Simulation summary

rock-salt ScSb in Fm-3m (on the lattice of ScBi) was studied in r2SCAN+SOC (remark: without LO-TO splitting), where its highest-frequency Γ mode without LO–TO splitting equals 182 1/cm.
Within HSE06@PBE, AlB₃N₄ in Imm2 (at 6 gigapascals) is found to have a theoretical E_g (direct) of 4.657 eV.